Calculated properties

## monoclinic GeP, atomically thin sheet, 1 layer
rev-vdW-DF2 results
ionization potential: 5.80 eV

## Mo2 O8 Zr1 (P-3m1, no. 164), atomically thin sheet, 2 layers
HSE06@PBE results
electron affinity: 4.96 eV

## (001) NaCl-type SrO surface, 15.6 Å film
HSE06 hybrid DFT results
ionization potential: 4.55 eV

## (11-20) H1 Mo1 P1 surface (P-6m2, no. 187), 7.6 Å film
DFT (PBE) results
distance between the film's outermost nuclei: 6.709 Å
shortest distance between two atoms: 1.741 Å

## zircon-type ScAsO4 (I41/amd)
DFT (PBE) results
volume: 11.9 Å³ per atom

## vacancy-ordered double perovskite Cs2PbCl6 (Fm-3m)
PBE0@PBE results
calculated smallest direct gap: 3.276 eV

## Mo2 Se5 Te3 W2 (Cm, no. 8), neutral Te-on-Se antisite (Te_Se) (site 1 of 5), 24-atom cell
rev-vdW-DF2 results
mean outward shift of the defect site's first shell of neighbours: 0.050 Å
largest shift of a host atom: 0.081 Å

## Cs2 H6 Mn1 (Fm-3m, no. 225)
DFT (PBEsol) results
net moment: 0.33 μB per atom

## (110) zinc-blende InN surface, 16.1 Å film
AM05 results
calculated band gap: 0.34 eV
experiment: bulk InN (zincblende, F-43m): band gap 0.61 eV (direct)

## LiMg3Ag4 (Im-3m)
PET-OMat-S (machine-learned potential) results
shear modulus (Hill average): 22.09 GPa
Young's modulus (Hill average): 58.73 GPa
highest zone-centre vibration of the computed cell: 289.9 cm⁻¹
energy of mixing from MgAg and LiAg in the Pm-3m structure: -2.946 meV/atom
Poisson's ratio (Hill average): 0.329

## MgO (Fm-3m), (110) surface, 16.5 Å film
DFT (PBEsol) results
electron affinity: 2.66 eV
experiment: MgO (rocksalt, Fm-3m): electron affinity 0.85 eV (300 K)

## (11-20) Al1 N1 surface, 9.4 Å film
DFT (PBE) results
electron affinity: 2.87 eV
experiment: Al1 N1 (wurtzite, P63mc): electron affinity 1.9 eV (298 K)

## Cd4 Mg1 O6 Zn1 (Cm, no. 8)
revPBE results
energy of formation: -1.25 eV per atom

## Rb3TlGa4Se4Te4 (C222)
DFT-LDA results
remark: doubtful: it includes the strain energy of another functional's geometry
energy of mixing from TlGaSeTe and RbGaSeTe in the Fmmm structure: 1.296 meV/atom

## Au1 Ge5 Pt1 Sn3 (P1, no. 1)
DFT (PBEsol) results
density of states within about 0.4 eV of the Fermi level: 0.376 states/eV per atom
energy of mixing from PtAuSn8 and PtAuGe8 in the C222 structure: 8.233 meV/atom

## (001) Al1 N3 Sc2 surface (Immm, no. 71), 9.2 Å film
DFT-LDA results
remark: doubtful: it includes the strain energy of another functional's geometry
surface energy: 2.97 J/m²

## Al1 Ga5 N4 P2 (P3m1, no. 156)
DFT (PBE) results
lattice constant a: 3.413 Å
lattice constant c: 17.05 Å

## As1 Br3 Cl2 Mg4 (P-62m, no. 189), Cu on the Mg site (Cu_Mg) (next to 2 As and 3 Br), 25% Cu
PBEsol+U results
remark: doubtful
net spin moment of the cell: 0.200 μB
largest spin moment on one atom: 0.055 μB

## GeSi3O8 (C2/m), F substituting for O (site 1 of 3), 1 in 24
DFT (PBEsol) results
remark: doubtful
substitution energy: 2.73 eV

## (10-10) Co1 Pd1 surface (R-3m, no. 166), 3.9 Å film
DFT (PBE) results
surface energy: 1.71 J/m²

## Cu1 Mg1 (Pm-3m, no. 221)
r2SCAN meta-GGA results
density of states within about 0.4 eV of the Fermi level: 0.276 states/eV per atom

## Co1 Ni1 Si4 (R-3m, no. 166)
PET-OMat-S (machine-learned potential) results
energy of formation: -0.43 eV per atom

## Al1 Ga1 O3, (0001)-oriented slab, about 9 Å thick, with Bi for the outermost Ga
r2SCAN meta-GGA results
electron affinity: 0.68 eV

## In2TeSe (R3m), sheet, 1 layer
PBE+D3(BJ) results
mean distance to the nearest neighbour: 2.755 Å
height between the outermost atoms: 5.492 Å
lattice constant a: 4.173 Å